Simulation summary

aluminium oxide, primary knock-on aluminum atom, α-Al2O3 structure type, 6 coordinating O atoms, supercell of 190 atoms at 0 K, launched along [1 -0.1 -0.9 0.02] with 88.7 eV of kinetic energy, 42° from the vector to a coordinating atom, Al atom 2.8 Å ahead lying 0.5 Å off the recoil line, individual trajectory; r²SCAN molecular dynamics; distance of the struck atom from its site (at 35.67 fs) 2.77 Å; distance of the struck atom from its site (at 53.36 fs) 2.90 Å; distance of the struck atom from its site (at 80.46 fs) 2.77 Å; distance of the struck atom from its site (at 120.91 fs) 2.16 Å; distance of the struck atom from its site (at 181.57 fs) 1.64 Å; distance of the struck atom from its site (at 272.38 fs) 1.23 Å
silicon nitride, primary knock-on nitrogen atom, β-Si3N4 structure, PKA off the threefold axes with 3 Si neighbors, 182-atom supercell, 0 K, recoil direction [-0.03 -0.1 0.13 1], 60° from the direction to a bonded neighbor, impact parameter 0.3 Å with the Si atom 3.4 Å ahead, single trajectory, PKA energy 56.3 eV; r²SCAN molecular dynamics; distance of the struck atom from its site (at 2.43 fs) 0.67 Å; distance of the struck atom from its site (at 3.67 fs) 0.99 Å; distance of the struck atom from its site (at 5.37 fs) 1.43 Å; distance of the struck atom from its site (at 7.62 fs) 1.96 Å; distance of the struck atom from its site (at 11.89 fs) 2.49 Å; distance of the struck atom from its site (at 17.38 fs) 2.22 Å
silicon (Fd-3m), primary knock-on silicon atom, 144-atom simulation box at 0 K, one trajectory at recoil energy 20.6 eV, 4 bonded Si neighbours, knock-on along [0.78 0.26 1] at 25° to the direction towards one of them, Si atom 3.7 Å forward along the recoil axis and 0.9 Å off it; r²SCAN molecular dynamics; distance of the struck atom from its site (at 37.51 fs) 2.44 Å; distance of the struck atom from its site (at 55.03 fs) 2.88 Å; distance of the struck atom from its site (at 81.7 fs) 3.02 Å
aluminum nitride (P6_3mc), primary knock-on nitrogen atom, wurtzite phase, primary knock-on atom with 4 Al nearest neighbors, 192-atom simulation cell, T = 0 K, initial velocity along [-1 0.57 0.43 0.55], 33° from the vector to a nearest neighbor, aimed 1.0 Å wide of the Al atom 1.6 Å ahead, one 20.6 eV recoil event; r²SCAN molecular dynamics; distance of the struck atom from its site (at 2.71 fs) 0.45 Å; distance of the struck atom from its site (at 3.42 fs) 0.56 Å; distance of the struck atom from its site (at 5.84 fs) 0.88 Å; distance of the struck atom from its site (at 7.79 fs) 1.08 Å; distance of the struck atom from its site (at 12.09 fs) 1.44 Å; distance of the struck atom from its site (at 17.88 fs) 1.83 Å
gallium(III) arsenide (F-43m), primary knock-on arsenic atom, one simulation of a primary knock-on atom with 4 bonds to gallium, 0 K cell of 144 atoms, launched with 10.9 eV roughly 3° off [-1-1-1] and 3° from head-on toward a bonded neighbor, launch line passing 0.1 Å from the gallium atom 2.5 Å ahead; r²SCAN molecular dynamics; distance of the struck atom from its site (at 7.31 fs) 0.38 Å; distance of the struck atom from its site (at 9.56 fs) 0.49 Å; distance of the struck atom from its site (at 11.94 fs) 0.60 Å; distance of the struck atom from its site (at 17.64 fs) 0.80 Å; distance of the struck atom from its site (at 27.71 fs) 0.92 Å; distance of the struck atom from its site (at 40.23 fs) 0.83 Å